DFT results

Task: estimate the DFT-HSE06 result for a vacant O site with NH introduced, near the interface of amorphous HfO₂ on amorphous InGaZn₄O₇ (0.2 Å into the amorphous HfO2 from interface 1) (remark: one site in one model; the passivant doesn't stay bonded at the defect; the defect moves or rebonds away from this site; this method missed its lab check).
Answer: isotropic HFCC (14N) of the atom with the largest spin population, charge state +4 22.5 MHz